compound & case & theory & remark & core-level Ru 3d5/2 binding-energy shift (relative to Ru bonded to 7 C in gaseous Ru(chd)(CO)3) [eV] & initial-state part of the Ru 3d5/2 shift (relative to Ru bonded to 7 C in gaseous Ru(chd)(CO)3) [eV] & final-state (screening) part of the Ru 3d5/2 shift (relative to Ru bonded to 7 C in gaseous Ru(chd)(CO)3) [eV] \\
\hline
monoclinic ZrO2(-111) hydroxylated to 4.5 bridged OH groups/nm² & Ru atom (bonded to 7 C) of intact adsorbed tricarbonyl(1,3-cyclohexadiene)ruthenium, surface coverage 0.75 nm⁻² & r2SCAN ΔSCF on r2SCAN+rVV10 geometries & not checked against measurements; less sure for a transition metal in a compound & -0.45 & 0.50 & -0.95 \\